| Compound | Case | Functional | Remark | Result |
|---|---|---|---|---|
| the aqueous cleavage of the Si-N bond of Si(CH2SiH3)(OH)2-NHSiH3 (a cluster model of SiCN) by F⁻ | 3 further explicit waters, etchant at 1 mol/L, associative path | LC-ωPBE-D3(BJ)/SMD//B3LYP-D4 | this method missed its lab check; the change with temperature is unreliable; ωB97M-V's Si-N barriers are far below those from measured etch rates | decadic logarithm of the Eyring–Polanyi rate per bond in s⁻¹ at 80 °C with etchant at 1 mol dm⁻³ -1.8 |
| aqueous-phase Si–Cl bond breaking by F⁻ attack on a Si(SiH3)3–Cl cluster representing silicon after halogen etching | 1 further explicit water, etchant at 1 mol/L, associative path | LC-ωPBE-D3(BJ)/SMD//B3LYP-D4 | this method missed its lab check; the change with temperature is unreliable; rough, as its top isn't a saddle; with so few waters the separated reactants lie too high, so the etchant seems too reactive | decadic logarithm of the Eyring–Polanyi rate per bond in s⁻¹ at 80 °C with etchant at 1 mol dm⁻³ 7.0 |
| the aqueous cleavage of the Sn-O bond of Sn(OH)3-OSn(OH)3 (a cluster model of SnO2) by OH⁻ | 3 further explicit waters, etchant at 1 mol/L, hydrolysis | r2SCAN-D4/SMD//B3LYP-D4 | this method missed its lab check; the change with temperature is unreliable; the metal has fewer neighbors than in many solids, so may react far more easily than its film; the metal may hold too few waters; ωB97M-V's barriers on metals are below measured ones; forms with a further bridge, which can be much lower, were left out | decadic logarithm of the Eyring–Polanyi rate per bond in s⁻¹ at 80 °C with etchant at 1 mol dm⁻³ 6.6 |
| aqueous cleavage of the Si-B bond of SiH2(OH)-BH3⁻ (a cluster model of boron-doped silicon) by OH⁻ | 3 additional explicit water molecules, 1 M etchant, direct pathway without adduct formation | LC-ωPBE-D3(BJ)/SMD//B3LYP-D4 | this method missed its lab check; the change with temperature is unreliable; continuum solvation is poor at so high a charge | decadic logarithm of the Eyring–Polanyi rate per bond in s⁻¹ at 80 °C with etchant at 1 mol dm⁻³ -12.4 |
| aqueous H2O2 oxidation of the Ge–H bond in the SiGe model cluster Ge(SiH3)2F–H | stepwise oxidation mechanism, 3 additional explicit waters, etchant concentration 1 mol/L | PBE0-D3(BJ)/SMD//B3LYP-D4 | this method missed its lab check; the change with temperature is unreliable; ωB97M-V's barriers for Ge and SiGe are far above those from measured etch rates | decadic logarithm of the Eyring–Polanyi rate per bond in s⁻¹ at 80 °C with etchant at 1 mol dm⁻³ -7.6 |
| hydrolytic cleavage of the Ge–F bond in Ge(OH)3-F in liquid water | associative route in pure H₂O, 3 explicit waters in addition to the reactants | ωB97M-V/C-PCM//B3LYP-D4 | this method missed its lab check; the change with temperature is unreliable | log₁₀(k_TST/s⁻¹) per bond (pure H₂O, 80 °C) 5.6; log₁₀(k_TST/s⁻¹) per bond (pure H₂O, 160 °C) 5.3 |
| HF2⁻-induced cleavage in water of the Si-Cl bond of Si(OSiH3)(OH)2-Cl (a model cluster for SiO2 containing Cl residues) | 3 extra explicit H2O, [etchant] = 1 M, associative pathway | ωB97M-V/C-PCM//B3LYP-D4 | this method missed its lab check; the change with temperature is unreliable | decadic logarithm of the Eyring–Polanyi rate per bond in s⁻¹ at 80 °C with etchant at 1 mol dm⁻³ 7.6 |
| oxidation of the Si–H bond in Si(OH)F2-H by H2O2 in aqueous solution | stepwise oxidation mechanism, 3 additional explicit waters, etchant concentration 1 mol/L | PBE0-D3(BJ)/SMD//B3LYP-D4 | this method missed its lab check; the change with temperature is unreliable | decadic logarithm of the Eyring–Polanyi rate per bond in s⁻¹ at 80 °C with etchant at 1 mol dm⁻³ -0.5 |
| the aqueous cleavage of the Si-N bond of Si(NHSiH3)2F-NHSiH3 (a cluster model of silicon nitride) by OH⁻ with N(CH3)4⁺ | 3 further explicit waters, etchant at 1 mol/L, its parts already together, associative path | LC-ωPBE-D3(BJ)/SMD//B3LYP-D4 | this method missed its lab check; the change with temperature is unreliable; ωB97M-V's Si-N barriers are far below those from measured etch rates | log10 of the reaction rate per bond in 1/s from the Eyring equation at 80 °C with the preassociated etchant complex at 1 M 5.4 |
| Si–Ge bond cleavage in SiH3-GeH3 (a cluster model of SiGe) by HF in aqueous solution | 3 extra explicit H2O, [etchant] = 1 M, associative pathway | LC-ωPBE-D3(BJ)/SMD//B3LYP-D4 | this method missed its lab check; the change with temperature is unreliable; ωB97M-V's barriers for Ge and SiGe are far above those from measured etch rates | decadic logarithm of the Eyring–Polanyi rate per bond in s⁻¹ at 80 °C with etchant at 1 mol dm⁻³ -3.2 |
| splitting of the silicon–hydrogen bond of SiH(GeH3)2–H (a cluster mimicking SiGe) by the OH⁻ anion in water | 3 extra explicit H2O, [etchant] = 1 M, associative pathway | DLPNO-CCSD(T)/CBS//B3LYP-D4 plus ωB97M-V/SMD solvation | this method missed its lab check; the change with temperature is unreliable | decadic logarithm of the Eyring–Polanyi rate per bond in s⁻¹ at 80 °C with etchant at 1 mol dm⁻³ -0.6 |
| aqueous cleavage of the Si-O bond of Si(OH)3-OCH3 (a cluster model of deposited SiO2) by HF | 3 extra explicit H2O, [etchant] = 1 M, associative pathway | LC-ωPBE-D3(BJ)/SMD//B3LYP-D4 | this method missed its lab check; the change with temperature is unreliable | decadic logarithm of the Eyring–Polanyi rate per bond in s⁻¹ at 80 °C with etchant at 1 mol dm⁻³ 1.2 |
| the aqueous cleavage of the Ti-O bond of TiF3-OTi(OH)3 (a cluster model of TiO2) by H3PO4 | 3 further explicit waters, etchant at 1 mol/L, a path on which the metal first binds the new group | LC-ωPBE-D3(BJ)/SMD//B3LYP-D4 | this method missed its lab check; the change with temperature is unreliable; the metal has fewer neighbors than in many solids, so may react far more easily than its film; the metal may hold too few waters; ωB97M-V's barriers on metals are below measured ones; forms with a further bridge, which can be much lower, were left out | decadic logarithm of the Eyring–Polanyi rate per bond in s⁻¹ at 80 °C with etchant at 1 mol dm⁻³ 7.5; decadic logarithm of the Eyring–Polanyi rate per bond in s⁻¹ at 160 °C with etchant at 1 mol dm⁻³ 7.9 |
| the aqueous cleavage of the Si-N bond of SiH3-NHSiH3 (a cluster model of hydrogen-rich nitride or polysilazane) by F⁻ | 3 further explicit waters, etchant at 1 mol/L, associative path | DLPNO-CCSD(T)/CBS//B3LYP-D4 plus ωB97M-V/SMD solvation | this method missed its lab check; the change with temperature is unreliable; rough, as its top isn't a saddle; ωB97M-V's Si-N barriers are far below those from measured etch rates | decadic logarithm of the Eyring–Polanyi rate per bond in s⁻¹ at 80 °C with etchant at 1 mol dm⁻³ 0.1 |
| Si-O scission by H2F3⁻(aq) in Si(CH3)3-OSi(OH)3 (silylated oxide/low-k cluster model) | 3 additional explicit water molecules, 1 M etchant, direct pathway without adduct formation | PBE0-D3(BJ)/SMD//B3LYP-D4 | this method missed its lab check; the change with temperature is unreliable | decadic logarithm of the Eyring–Polanyi rate per bond in s⁻¹ at 80 °C with etchant at 1 mol dm⁻³ -1.8 |
| Si-O bond scission in Si(CH3)3-OSiH3 (low-k SiCOH cluster model) by aqueous HF2⁻ in the presence of NH4⁺ | 3 extra explicit H2O, [preassociated etchant] = 1 M, direct route, no adduct | ωB97M-V/C-PCM//B3LYP-D4 | this method missed its lab check; the change with temperature is unreliable | log10 of the reaction rate per bond in 1/s from the Eyring equation at 80 °C with the preassociated etchant complex at 1 M -1.4 |